First-principles data

Formula; Case; Theory; Remark; Activation barrier (from the adsorbed state) [eV]; Transition-state energy (relative to the separated reactants) [eV]; Reverse barrier (from the adsorbed products) [eV]; Overall barrier (largest rise from any state to a later one, desorption included) [eV]
hydroxylated (101) face of α-cristobalite (SiO2) bearing 4.9 Q³ silanols per nm²; etch step (*CH2)Si(CH3)3 + HF(g) + H2O(g) → *CH3 + H2O(g) + SiF(CH3)3(g) (HF breaking the last Si-C back bond, with H2O as the proton's relay), A_cell = 1.63 nm²; HSE06-D3(BJ)//r2SCAN+rVV10; r2SCAN+rVV10 missed its lab check on barriers; 1.75; 0.39; 2.32; 1.75